MgLuCuP2 (No. 156) was studied in PET-MAD-S 1.6 (machine-learned potential), where its elastic constant C44 equals 43.66 GPa, its Poisson's ratio (Hill average) equals 0.234, its longitudinal speed of sound in a polycrystal equals 4.699 km/s, its transverse speed of sound in a polycrystal equals 2.768 km/s and its elastic Debye temperature equals 346.1 K.
Mg2Ge2As3P (No. 5) was studied in mBJ, where its theoretical band gap equals 1.8 eV.
Sc3Se2S (No. 71) (+1% uniaxial strain along [001]) was studied in r2SCAN, where its density of states within about 0.2 eV of the Fermi level equals 0.516 states/eV per atom, its energy relative to the unstrained cell equals 0.585 meV/atom and its uniaxial stress, positive in tension equals 1.014 GPa.
PdIn3Zn4 (No. 123) was studied in HISS, where its theoretical band gap equals 0.0 eV.